First-principles data

Task: estimate the PBEsol ΔSCF on r²SCAN+rVV10 geometries result for a surface Pt atom (bonded to 9 Pt, and to C of the adsorbate; 0.1 Å above the adsorbate-free surface's top heavy atom; one of 5 alike) beside the adsorbed product of the step Co(C5H5)(CO)* → Co(C5H5)* + CO* (earlier: CoCp(CO)2 dissociates at its bond to CO) on bare Pt(111) surface (areal coverage of 0.94 per square nanometer) (remark: its lab check passed, but had no case like this; the program warned about the relaxation's electronic state; the product may have lower forms).
Answer: Pt 4f7/2 core-level binding energy relative to EF (calibrated against one experimental peak) 71.15 eV and Pt 4f7/2 BE shift from the substrate signal 0.09 eV